{"formula": "CaY2ZrO6", "sg": "R3", "case": "interstitial H, in the growth that favours it most", "xc": "r²SCAN with HSE06 band edges", "defect formation energy at mid-gap [eV]": 1.07}
{"formula": "GeO₈Zr₃", "sg": "I4̄2m", "case": "(101) surface plane, outermost layer O, subsurface Zr, from the bulk band edges", "xc": "HSE06", "E_vac − E_VBM [eV]": 7.28}
{"formula": "chalcopyrite copper aluminum diselenide", "case": "Al interstitial", "xc": "r²SCAN with HSE06 band edges", "zero-phonon line energy E_ZPL for capture of a hole by the defect with charge -1 [eV]": 1.57, "relaxation energy for hole capture in charge state -1 [eV]": 0.40, "average vibrational quantum for hole capture by a center of charge -1 [meV]": 23, "lower bound on the Huang–Rhys factor S for hole capture in charge state -1": 17.7, "classical barrier for nonradiative hole capture in charge state -1 [eV]": 0.85, "luminescence band maximum for radiative capture of a hole by the defect with charge -1 [eV]": 1.17}
{"formula": "C7H5LaO7S", "sg": "P-1", "case": "(010) surface, ending in O over 2 H", "xc": "r²SCAN+rVV10", "isotropic part of the surface stress tensor (positive for tension) [N/m]": 0.5}
{"formula": "Co₃Si₄", "sg": "C2/m", "case": "(201̄) surface plane, outermost layer Si, subsurface Si and Co", "xc": "r2SCAN", "surface energy per unit area [J m-2]": 1.59}
{"formula": "Al₈C₃N₄", "sg": "R3̄m", "case": "C–N exchange defect, charge: 0", "xc": "r2SCAN", "defect formation energy E_form of a closely spaced antisite pair [eV]": -1.80}
{"formula": "Ag₈Al₄La", "sg": "I4/mmm", "case": "(101) surface plane, outermost layer half a plane of Ag, subsurface LaAg₂Al₂", "xc": "r2SCAN", "work function φ [eV]": 3.79}
{"formula": "monoclinic gallium oxide", "case": "Ge-on-Ga substitution", "xc": "HSE06", "total magnetization for charge state q = +1 [μB]": 0}
{"formula": "alpha-quartz silica", "sg": "P3₂21", "case": "H–As complex (Hᵢ–As(Si))", "xc": "r2SCAN", "association energy for As(Si)¹⁻ + Hᵢ¹⁺ → (As(Si)-Hᵢ)⁰ (positive = bound) [eV]": 3.25, "association energy for As(Si)¹⁻ + Hᵢ¹⁻ → (As(Si)-Hᵢ)²⁻ (positive = bound) [eV]": -0.35}
{"formula": "face-centered tetragonal indium", "case": "In diffusing interstitially, path: the easiest", "xc": "r²SCAN on a learned potential's paths", "migration barrier [eV]": 0.03}
{"formula": "rutile TiO2", "sg": "P42/mnm", "case": "Mg on Ti's site next to Mg on Ti's site", "xc": "HSE06", "remark": "sensitive to the host's soft mode; the host may rearrange around Mg_Ti–Mg_Ti(0); Mg_Ti–Mg_Ti(-4) may not be converged", "transition level (4-/0) above Ev [eV]": 0.64, "transition level (4-/0) below Ec [eV]": 2.74}
{"formula": "Cu₂HfSTe₂", "sg": "C2/m", "case": "antisite Hf on the Cu sublattice, 4i site, fractional coordinates 0.05, 0, 0.14, growth regime where this defect forms most readily", "xc": "r²SCAN with HSE06 band edges", "remark": "further charges may be stable", "formation energy at the VBM for charge state +3 [eV]": 2.62, "formation energy at the VBM for charge state +2 [eV]": 2.33, "formation energy at the VBM for charge state +1 [eV]": 2.49, "formation energy at the VBM for charge state 0 [eV]": 2.86}